compound, space group, system, functional, result
Al8Te2Se3S3, P3m1, -, PBE+D3(BJ), mh* (harmonic average over directions) 0.314 m0
VWCrN3, P3m1, on the lattice of TaWCrN3, r²SCAN, density of electronic states g(E) within roughly 0.2 eV on either side of the Fermi level 0.168 states/eV per atom; degree of spin polarisation around EF 34.00 %; max. atomic spin moment ms 3.603 μ_B